First-principles data

| Crystal | Symmetry | Theory | Result |
|---|---|---|---|
| Co2Pt3Zn | P4/mmm, no. 123 | r2SCAN | magnitude of the spin contribution to the cobalt magnetic moment in the presence of SOC 2.23 Bohr magnetons; total spin mag. moment incl. SO coupling 4.99 μB per formula unit |
| Ba2NiTe4O10Cl2 | P-1, no. 2 | r2SCAN+U | magnitude of the spin contribution to the nickel magnetic moment in the presence of SOC 1.67 Bohr magnetons |
| Ni3Rh2Pt4 | C2/m, no. 12 | r2SCAN | magnitude of the spin contribution to the nickel magnetic moment in the presence of SOC 0.97 Bohr magnetons; magnitude of the spin contribution to the rhodium magnetic moment in the presence of SOC 0.85 Bohr magnetons; magnitude of the spin contribution to the platinum magnetic moment in the presence of SOC 0.33 Bohr magnetons; total spin mag. moment incl. SO coupling 5.65 μB per formula unit |
| Sr8RuIr3O16 | I-4, no. 82 | r2SCAN | magnitude of the spin contribution to the ruthenium magnetic moment in the presence of SOC 1.21 Bohr magnetons; magnitude of the spin contribution to the iridium magnetic moment in the presence of SOC 0.00 Bohr magnetons |
| Pd14PtSe | Amm2, no. 38 | r2SCAN | magnitude of the spin contribution to the platinum magnetic moment in the presence of SOC 0.18 Bohr magnetons; total spin mag. moment incl. SO coupling 3.08 μB per formula unit |
| Rb2KPu3O12 | R-3m | r2SCAN+U | magnitude of the spin contribution to the plutonium magnetic moment in the presence of SOC 1.00 Bohr magnetons; total spin mag. moment incl. SO coupling 0.97 μB per formula unit |
| UAuSb2 | P4/nmm, no. 129 | r2SCAN | magnitude of the spin contribution to the uranium magnetic moment in the presence of SOC 2.38 Bohr magnetons; total spin mag. moment incl. SO coupling 2.50 μB per formula unit |
| K2OsF6 | P-3m1 | r2SCAN | magnitude of the spin contribution to the osmium magnetic moment in the presence of SOC 0.93 Bohr magnetons |
| RbCuAuCl6 | P1, no. 1 | r2SCAN+U+rVV10 | magnitude of the spin contribution to the copper magnetic moment in the presence of SOC 0.56 Bohr magnetons; total spin mag. moment incl. SO coupling 1.00 μB per formula unit |
| HfV4B2 | Cmmm, no. 65 | r2SCAN | magnitude of the spin contribution to the vanadium magnetic moment in the presence of SOC 0.30 Bohr magnetons |
| Hf10CrSb5 | I422, no. 97 | r2SCAN | magnitude of the spin contribution to the chromium magnetic moment in the presence of SOC 2.82 Bohr magnetons |
| YSc2Sb | Cmcm, no. 63 | r2SCAN+rVV10 | magnitude of the spin contribution to the yttrium magnetic moment in the presence of SOC 0.21 Bohr magnetons; magnitude of the spin contribution to the scandium magnetic moment in the presence of SOC 0.40 Bohr magnetons |